Calculated properties

When a (100)-oriented AlCuNi2 surface (space group I-4m2) (5.3 Å thin film) is calculated with PBEsol, the WF is 4.71 eV.
When MoTiSiC3 (space group P3m1) is calculated with PBEsol+DMFT, the largest persistent d-electron local moment in the paramagnet is 0.095 Bohr magnetons and the largest equal-time local magnetic moment of any d shell is 1.740 Bohr magnetons.
We ran AM05 on a tantalum substitutional on molybdenum (Ta_Mo) in C11b molybdenum digermanide (substituted fraction x = 1/9) (remark: doubtful: it includes the strain energy of another functional's geometry) and found that its ΔE_sub is 0.02 eV.
We ran MS-B86bl on a (100)-oriented BaTeSe surface (space group Imm2) (8.7 Å thin film) (remark: doubtful) and found that its WF is 4.33 eV.
When the neutral oxygen self-interstitial (O_i) in PbTi2Ba3O9 (space group Amm2) (30-atom simulation cell) is calculated with r2SCAN, the maximum change in position of a host atom is 0.796 angstrom.
When Cu2HgSiS2TeSe (space group P1) is calculated with PBEsol, the mean atomic volume is 21.5 Å3/atom.
We ran r2SCAN+rVV10 on a (100)-oriented Pt2MnSc surface (space group I4/mmm) (8.2 Å thin film) and found that its WF is 4.22 eV.
When the (11-20) surface of BaPdInGa (space group R3m) (6.7 Å film) is calculated with rMS-RPBEl (remark: doubtful: it includes the strain energy of another functional's geometry), the E_surf is 0.59 J/m².
We ran r2SCAN+rVV10 on a (10-10)-oriented AlNiYb surface (space group P-62m) (17.1 Å thin film) (remark: doubtful: it includes the strain energy of another functional's geometry) and found that its E_surf is 1.58 J/m².
We ran PET-OMAD-S (machine-learned potential) on TaTlSe3 (space group Pnma) and found that its mean atomic volume is 25.0 Å3/atom.
We ran r2SCAN on the (001) surface of Sc5GeS4 (space group I4/m) (10.4 Å film) and found that its E_surf is 0.67 J/m².
When InPt4Ba (space group F-43m) is calculated with optB88-vdW (remark: doubtful), the density of states within about 0.4 eV of the Fermi energy is 0.363 states/eV per atom.
We ran LDA on Nb substituting for Ta in TaMn2Ga (space group Fm-3m) (1 in 8) and found that its density of states within about 0.4 eV of the Fermi energy is 0.923 states/eV per atom, its spin polarisation of the electronic states near the Fermi level is -63.63 %, its total magnetization of the cell is 15.9 Bohr magnetons and its maximum spin magnetic moment on a single atom is 1.161 Bohr magnetons.
When a (101)-oriented ZnIr2Sc3 surface (space group P4/mmm) (9.1 Å thin film) is calculated with HSE06 (remark: doubtful: it includes the strain energy of another functional's geometry), the E_surf is 2.15 J/m².
We ran r2SCAN on a neutral niobium-on-aluminum antisite defect (Nb_Al) in AlCr3Nb2 (space group R-3m) (24-atom simulation cell) and found that its average displacement of first-nearest-neighbor atoms away from the defect site is 0.027 angstrom and its maximum change in position of a host atom is 0.032 angstrom.
We ran HSE06 on the neutral palladium vacancy (V_Pd) (site 1 of 3) in Al3GaPd4La2 (space group C222) (30-site supercell, all Δμ = 0 relative to the elemental phases) (remark: doubtful: it includes the strain energy of another functional's geometry) and found that its ΔE_f is 1.94 eV.